Calculated properties

hexagonal gallium(III) nitride, substitutional Sn on the Ga site adjacent to substitutional F on the N site, charge +1, C1 but nearly Cs symmetry, atom: the defect's F, with 3 Ga as neighbours by PBEsol at r2SCAN's lattice → single-atom (Einstein) wavenumber (stiffest axis, with all other atoms held) 322 cm-1
CaF2 (space group Fm-3m), vacancy of Ca next to interstitial F, charge -1, C3v symmetry, atom: the defect's F, with 1 F as neighbours by r2SCAN (remark: the structure may be metastable in r2SCAN) → single-atom (Einstein) wavenumber (stiffest axis, with all other atoms held) 673 cm-1, single-atom (Einstein) wavenumber (middle axis, with all other atoms held) 177 cm-1, single-atom (Einstein) wavenumber (softest axis, with all other atoms held) 163 cm-1
wurtzite zinc(II) oxide (space group #186), substitutional Na on the Zn site adjacent to substitutional Ag on the Zn site, charge -1, Cs symmetry, atom: the defect's Na, with 4 O as neighbours by PBEsol at r2SCAN's lattice → single-atom (Einstein) wavenumber (stiffest axis, with all other atoms held) 280 cm-1
4H-SiC (space group P63mc), S on C's site, 4H polytype, charge +1, Cs symmetry, atom: the defect's S, with 4 Si as neighbours by r2SCAN → single-atom (Einstein) wavenumber (stiffest axis, with all other atoms held) 413 cm-1, single-atom (Einstein) wavenumber (middle axis, with all other atoms held) 413 cm-1, single-atom (Einstein) wavenumber (softest axis, with all other atoms held) 354 cm-1
polar orthorhombic hafnia (space group #29), substitutional Si on the Hf site adjacent to substitutional Si on the Hf site, charge -2, C1 symmetry, atom: the defect's Si with the longer distance to its nearest O, with 3 O and 1 Si as neighbours by r2SCAN → single-atom (Einstein) wavenumber (stiffest axis, with all other atoms held) 616 cm-1, single-atom (Einstein) wavenumber (middle axis, with all other atoms held) 597 cm-1, single-atom (Einstein) wavenumber (softest axis, with all other atoms held) 528 cm-1
alpha-aluminum oxide (space group #167), substitutional Si on the Al site adjacent to substitutional Hf on the Al site, charge 0, C3 symmetry, atom: the defect's Si, with 3 O as neighbours by HSE06 at r2SCAN's lattice → single-atom (Einstein) wavenumber (stiffest axis, with all other atoms held) 545 cm-1
2H-WSe2 (space group P63/mmc), Mo on W's site next to P on Se's site, 2H polytype, at the measured lattice, charge -1, Cs symmetry, atom: the defect's P, with 2 W and 1 Mo as neighbours by r2SCAN → single-atom (Einstein) wavenumber (stiffest axis, with all other atoms held) 363 cm-1, single-atom (Einstein) wavenumber (middle axis, with all other atoms held) 327 cm-1, single-atom (Einstein) wavenumber (softest axis, with all other atoms held) 314 cm-1
wurtzite aluminum nitride (space group #186), substitutional Hf on the Al site adjacent to substitutional Be on the Al site, charge +1, C1 symmetry, atom: the defect's Be, with 3 N as neighbours by RPBE at r2SCAN's lattice → single-atom (Einstein) wavenumber (stiffest axis, with all other atoms held) 686 cm-1
hexagonal boron nitride, B vacancy adjacent to antisite N on the B sublattice, at the measured lattice, charge +2, C2v symmetry, atom: one of the defect's two N, with 2 N as neighbours by r2SCAN (remark: the defect's name may not fit its relaxed structure) → single-atom (Einstein) wavenumber (stiffest axis, with all other atoms held) 975 cm-1, single-atom (Einstein) wavenumber (middle axis, with all other atoms held) 819 cm-1, single-atom (Einstein) wavenumber (softest axis, with all other atoms held) 320 cm-1
zinc-blende SiGe, O interstitial adjacent to substitutional Sb on the Si site, an ordered alloy, charge -1, Cs symmetry, atom: the defect's O, with 2 Si as neighbours by r2SCAN → single-atom (Einstein) wavenumber (stiffest axis, with all other atoms held) 584 cm-1, single-atom (Einstein) wavenumber (middle axis, with all other atoms held) 446 cm-1, single-atom (Einstein) wavenumber (softest axis, with all other atoms held) 249 cm-1
zinc-blende cadmium telluride (space group #216), H interstitial adjacent to a Cd vacancy, charge -1, C3v symmetry, atom: the defect's H, with 1 Te as neighbours by r2SCAN → single-atom (Einstein) wavenumber (stiffest axis, with all other atoms held) 2051 cm-1, single-atom (Einstein) wavenumber (middle axis, with all other atoms held) 376 cm-1, single-atom (Einstein) wavenumber (softest axis, with all other atoms held) 374 cm-1
diamond-cubic Ge (space group Fd-3m), C on Ge's site next to S on Ge's site, at the measured lattice, charge 0, C3v symmetry, atom: the defect's C, with 3 Ge as neighbours by r2SCAN → single-atom (Einstein) wavenumber (stiffest axis, with all other atoms held) 656 cm-1, single-atom (Einstein) wavenumber (middle axis, with all other atoms held) 656 cm-1, single-atom (Einstein) wavenumber (softest axis, with all other atoms held) 252 cm-1